HSE06 ΔSCF on r2SCAN geometries gives an In atom (with a share of the trapped electrons; neighbours O at 2.04, 2.13 and 2.22 Å; nearest metal In at 2.78 Å; 2.87 Å from the defect) at interstitial H (charge -1; as a hydroxyl; nearest metals Zn at 2.3 Å, Zn at 2.6 Å, In at 2.9 Å, In at 3.0 Å and In at 3.3 Å) in low-density a-InGaZnO4 (ρ = 5.24 g/cm³) (remark: not checked against measurements; a learned potential made the glass; metals trap two of the electrons, and in HSE06 such forms are almost never as stable as charge +1; without the cell's charged background, about 0.2 eV higher per unit of positive charge) a core-level In 3d binding-energy shift (relative to its element's mean in the defect-free film) of 0.48 eV.